SevenNet-l3i5+D3(BJ) (machine-learned potential) run on LiTaO3 (P4/mbm) finished: ΔE (vs. R3c phase) = 101.4 meV per atom